We ran PBEsol+U on GaNbO$_{4}$ (gallium orthoniobate) [No. 82] and found that its calculated band gap is 5.12 eV. We ran DFT (PBEsol) on Al$_{2}$MoPt [No. 123] (-3% biaxial strain in the (001) plane) and found that its lowest optical phonon at the zone centre (negative if imaginary) is 118.1 cm⁻¹.